Calculated properties

| Formula | Space group | Theory | Result |
|---|---|---|---|
| Ba₈Pd₂Cu | C2/m, #12 | r²SCAN+rVV10 | Ba 5d projected DOS at the Fermi level (states/eV per Ba atom) 0.61; Pd 4d projected DOS at the Fermi level (states/eV per Pd atom) 0.068; Cu 3d projected DOS at the Fermi level (states/eV per Cu atom) 0.021 |
| TlMo₃Te₃ | P6₃/m, #176 | r²SCAN+rVV10 | Drude plasma frequency 1.63 eV; v_F,rms 7.45 ×10⁵ m/s; product of resistivity and mean free path 146 ×10⁻¹⁶ Ω m²; minimum plasma frequency 0.23 eV; maximum plasma frequency 2.80 eV; ρλ along the most favorable axis 49.6 ×10⁻¹⁶ Ω m² |
| half-Heusler LiInSn | - | r²SCAN | 400–700 nm absorption cross section per volume of a sphere in water in the small-particle limit 8.0 μm²/μm³; 700–1350 nm absorption cross section per volume of a sphere in water in the small-particle limit 3.5 μm²/μm³ |
| SrIrAl4 | Cmcm | r²SCAN | lightness (L*) 81; CIELAB a* (+ red, − green) 4; CIELAB b* 4; chroma (C*_ab) 5 |